Calculations on a S interstitial in W (Im$\bar{3}$m, no. 229) (under 1 bar of S2, if no compound forms) with PBEsol on rescaled r2SCAN geometries (remark: not checked against measurements) yield a log10 of the sulfur solubility (atoms per host atom) at 100 °C of -71.1, a log10 of the sulfur solubility (atoms per host atom) at 400 °C of -41.6 and a log10 of the sulfur solubility (atoms per host atom) at 800 °C of -27.8.
With RPBE on rescaled r2SCAN geometries, we obtain for interstitial S in TiN (Fm-3m) (S takes a site of N and pushes that atom out, under 1 bar each of H2S and H2, if no compound forms) (remark: not checked against measurements; the small cell strains the interstitial, raising its energy) a log10 of the sulfur solubility (atoms per host atom) at 100 °C of -100.2, a log10 of the sulfur solubility (atoms per host atom) at 400 °C of -56.5 and a log10 of the sulfur solubility (atoms per host atom) at 800 °C of -36.1.
With RPBE on rescaled r2SCAN geometries, we obtain for a S interstitial in Cu (Fm$\bar{3}$m, no. 225) (under 1 bar of S2, if no compound forms) (remark: not checked against measurements) a log10 of the sulfur solubility (atoms per host atom) at 100 °C of -32.5, a log10 of the sulfur solubility (atoms per host atom) at 400 °C of -20.1 and a log10 of the sulfur solubility (atoms per host atom) at 800 °C of -14.4.
Calculations on a S interstitial in Al$_{2}$Cu (I4/mcm, no. 140) (under 1 bar each of H2S and H2, if no compound forms) with RPBE on rescaled r2SCAN geometries (remark: not checked against measurements) yield a log10 of the sulfur solubility (atoms per host atom) at 100 °C of -12.5, a log10 of the sulfur solubility (atoms per host atom) at 400 °C of -8.3 and a log10 of the sulfur solubility (atoms per host atom) at 800 °C of -6.2.
With r2SCAN+rVV10 on rescaled r2SCAN geometries, we obtain for S trapped at a vacancy in Mo (Im-3m) (vacancies in equilibrium, under 1 bar each of H2S and H2, if no compound forms) (remark: not checked against measurements) a log10 of the sulfur solubility (atoms per host atom) at 100 °C of -19.5, a log10 of the sulfur solubility (atoms per host atom) at 400 °C of -11.2 and a log10 of the sulfur solubility (atoms per host atom) at 800 °C of -7.2.
Calculations on a S interstitial in Ir (Fm$\bar{3}$m, no. 225) (under 1 bar each of H2S and H2, if no compound forms) with r2SCAN+rVV10 on rescaled r2SCAN geometries (remark: not checked against measurements; the small cell strains the interstitial, raising its energy) yield a log10 of the sulfur solubility (atoms per host atom) at 100 °C of -73.0, a log10 of the sulfur solubility (atoms per host atom) at 400 °C of -41.9 and a log10 of the sulfur solubility (atoms per host atom) at 800 °C of -27.3.